crystal	case	functional	remark	result
a rearranged form of bare monoclinic HfO2(001), after adsorbing 5.7 HF per nm²	1.05 nm² cell	r2SCAN+rVV10	a rebuilt layer, which a real surface needn't reach	mean Bader charge before the modification (surface Hf bonded to 1 F of the added atoms) 2.65 e; mean Bader charge after the modification (surface Hf bonded to 1 F of the added atoms) 2.74 e; mean length of the intact back bonds to O before the modification (surface Hf bonded to 1 F of the added atoms) 2.096 Å; mean length of the intact back bonds to O after the modification (surface Hf bonded to 1 F of the added atoms) 2.123 Å
initially bare α-Al2O3(0001), after adsorbing 5.1 HCl per nm²	1.37 nm² cell	r2SCAN+rVV10	-	mean Bader charge before the modification (surface Al bonded to 1 Cl of the added atoms) 2.55 e; mean Bader charge after the modification (surface Al bonded to 1 Cl of the added atoms) 2.55 e; mean length of the intact back bonds to O before the modification (surface Al bonded to 1 Cl of the added atoms) 1.687 Å; mean length of the intact back bonds to O after the modification (surface Al bonded to 1 Cl of the added atoms) 1.785 Å
α-quartz SiO$_{2}$(0001) terminated by 9.7 geminal silanols per nm², after OH → F exchange of 9.7 per nm²	1.44 nm² slab cell	r2SCAN+rVV10	-	mean Bader charge before the modification (surface Si bonded to 2 F of the added atoms) 3.34 e; mean Bader charge after the modification (surface Si bonded to 2 F of the added atoms) 3.38 e; mean length of the intact back bonds to O before the modification (surface Si bonded to 2 F of the added atoms) 1.620 Å; mean length of the intact back bonds to O after the modification (surface Si bonded to 2 F of the added atoms) 1.606 Å
AlN(10-10), with one OH on each top Al and one H on each top N, after adsorbing 1.1 HCl per nm²	0.93 nm² slab cell	r2SCAN+rVV10	the starting surface has a lower form	mean Bader charge before the modification (surface O bonded to 1 H of the added atoms) -1.45 e; mean Bader charge after the modification (surface O bonded to 1 H of the added atoms) -1.23 e